(H3O)2SO4·6H2O (Cc) | HSE06 | calculated band gap: 7.15 eV
CsV2Cl8 (C2/m) | r2SCAN+U+rVV10 | calculated band gap: 0.00 eV